First-principles data

DFT (PBEsol) run on BiPdYb in F-43m, No. 216, neutral interstitial Pd (Pd(i)), periodic cell with 24 atoms (remark: doubtful) finished: density of states within about 0.4 eV of the Fermi level = 5.428 states/eV per atom
hybrid DFT (HSE06) run on Mg2O4Zr(010) surface in C2/m, No. 12, 5.0-Å-thick slab finished: ionization energy = 4.71 eV
DFT (r2SCAN) run on Ge3Pd4SiSr2 in P-4m2, No. 115, neutral antisite Ge on the Pd sublattice (Ge(Pd)) (site 2 of 3), 30-atom host supercell, chemical potentials taken from the elemental phases finished: defect formation energy = 0.73 eV
hybrid DFT (HSE06) run on AlB2-type CrB2 in P6/mmm, Ti substituting for Cr, 1 in 8 (remark: doubtful: it includes the strain energy of another functional's geometry) finished: substitution energy = -2.58 eV
DFT (PBEsol) run on C6Ti2V3Zr in P-1, No. 2, neutral vacant C site (Va(C)) (next to 2 Ti, 3 V and 1 Zr), periodic cell with 24 atoms finished: density of states within about 0.4 eV of the Fermi level = 0.410 states/eV per atom
DFT (PBEsol) run on Al4CN3V8 in P-3m1, No. 164 finished: bulk modulus = 191 GPa
MACE-MPA-0 (machine-learned potential) run on PRhZr in Pnma, No. 62, Fe-on-Rh substitution (Fe(Rh)), 1/8 substitution finished: substitution energy = 0.62 eV
optPBE-vdW run on N2OTaY(100) surface in Pnma, No. 62, 11.4-Å-thick slab (remark: doubtful: it includes the strain energy of another functional's geometry) finished: surface energy = 1.68 J/m2
BEEF-vdW run on CuRh3Ti2, (10-10) film, t_film ≈ 7 Å, surface ∥ parent {211}_cubic, outermost Cu → Au finished: density of states within about 0.2 eV of the Fermi level = 0.798 states/eV per atom
rVV10+U run on CdI2-type nickel dioxide, Te-on-Ni substitution (Te(Ni)), 1/9 substitution finished: net spin moment of the cell = 2.004 μB, largest spin moment on one atom = 0.861 μB
HSE12s run on NbTa2W5(100) surface in I4/mmm, No. 139, 9.0-Å-thick slab (remark: doubtful: it includes the strain energy of another functional's geometry) finished: surface energy = 3.39 J/m2
hybrid DFT (HSE06) run on Ag6Au2Mn(100) surface in C2/m, No. 12, 11.7-Å-thick slab finished: theoretical band gap = 0.00 eV
hybrid DFT (HSE06) run on NiPdSn2 in P-3m1, No. 164 (remark: doubtful: it includes the strain energy of another functional's geometry) finished: energy of formation = -0.45 eV/atom
DFT (PBEsol) run on Cu7Ni2 in P-31m, No. 162 (remark: without LO-TO splitting) finished: top optical phonon = 255 cm-1
r2SCAN+SOC run on HfTaNb in P3m1 finished: density of states within about 0.4 eV of the Fermi level = 1.234 states/eV per atom
r2SCAN+SOC run on HfPdSb in Pnma, Bi substituting for Sb, 1 in 8 (remark: doubtful: it includes the strain energy of another functional's geometry) finished: substitution energy = 1.18 eV